DFT results

At the hybrid DFT (HSE06) level, the V_{Rh}^{0} defect (next to 3 Rh and 5 Zn) in Rh5Sr2Zn5 in Pmmm, orthorhombic (24-atom cell, from the pure elements) (remark: doubtful: it includes the strain energy of another functional's geometry) shows an E_form of 1.48 eV.
At the hybrid DFT (HSE06) level, the V_{Mg}^{0} defect (9-fold site) in Ga2Mg4N in I4_1/amd, tetragonal (28-atom cell, from the pure elements) (remark: doubtful: it includes the strain energy of another functional's geometry) shows an E_form of 1.51 eV.
According to DFT (r2SCAN), the Si_{Pt}^{0} defect (12-fold site) in Pt3Si2Sr in P6_3/mmc, hexagonal (36-atom cell, from the pure elements) (remark: doubtful) has an E_form of 1.39 eV.
According to mBEEF, the V_{Pd}^{0} defect (12-fold site) in Pd5SnY in P4/mmm, tetragonal (28-atom cell, from the pure elements) (remark: doubtful: it includes the strain energy of another functional's geometry) has an E_form of 1.68 eV.
According to MS2, the Li_{Si}^{0} defect in LiNiScSi in F-43m, cubic (32-atom cell, from the pure elements) (remark: doubtful: it includes the strain energy of another functional's geometry) has an E_form of 3.10 eV.
According to r²SCAN+rVV10, a neutral Nb-on-Fe antisite in YNb2Fe2 in I4/mmm (25-atom cell, from the pure elements) has an E_form of 1.36 eV.
According to DFT (r2SCAN), a neutral Zr vacancy (site 4 of 4) in Zr4VC2N3 in Imm2 (30-atom cell, from the pure elements) has an E_form of 3.30 eV.
According to SevenNet-0 (machine-learned potential), a neutral Pt vacancy in Sc2Rh4Pt2B in I4/mmm (36-atom cell, from the pure elements) has an E_form of 1.70 eV.
According to DFT (PBEsol), the V_{Pt}^{0} defect in PdPt in P-6m2, hexagonal (36-atom cell, Pt-rich) has an E_form of 1.50 eV.
At the DFT (r2SCAN) level, the V_{In}^{0} defect (site 2 of 2) in ordered MgIn0.8Ga0.2 in P4/mmm, tetragonal (40-atom cell, from the pure elements) (remark: doubtful) shows an E_form of 0.99 eV.
At the DFT (PBEsol) level, a neutral W vacancy in WMoAl2 in P4mm (32-atom cell, from the pure elements) shows an E_form of 2.69 eV.
According to DFT (PBEsol), the V_{Sc}^{0} defect (site 2 of 2) in GeSbScTe4 in Cm, monoclinic (42-atom cell, from the pure elements) (remark: doubtful) has an E_form of 3.95 eV.